ScRh3Co3P4 [Pm] | PBEsol | lattice constant a 6.649 Å | lattice constant b 3.549 Å | lattice constant c 6.659 Å | density 7.958 g/cm³ | mean distance to the nearest neighbour 2.266 Å | β of the conventional cell 119.6 °
MnFeTe2 [P-3m1], -1% biaxial strain in the (0001) plane | PBEsol | lattice constant a 4.029 Å | lattice constant c 5.256 Å | density 8.223 g/cm³ | mean distance to the nearest neighbour 2.616 Å | shortest distance from Mn to its first shell of neighbours 2.628 Å | longest distance from Mn to its first shell of neighbours 2.737 Å
breithauptite (nickel monoantimonide) [P63/mmc], biaxially strained by -1% in the (0001) plane | PBEsol | lattice constant a 3.874 Å | lattice constant c 5.127 Å | density 8.993 g/cm³ | mean distance to the nearest neighbour 2.571 Å | shortest distance from Ni to its first shell of neighbours 2.563 Å | longest distance from Ni to its first shell of neighbours 2.578 Å [experimental value: unstrained NiSb (NiAs type, P63/mmc): a = 3.92 Å; unstrained NiSb (breithauptite, niccolite type, P63/mmc): density = 8.639 g/cm³ (298 K, X-ray diffraction)]
PtSi3P2 [P1] | r²SCAN | lattice constant a 4.867 Å | lattice constant b 5.504 Å | lattice constant c 8.104 Å | density 5.508 g/cm³ | mean distance to the nearest neighbour 2.289 Å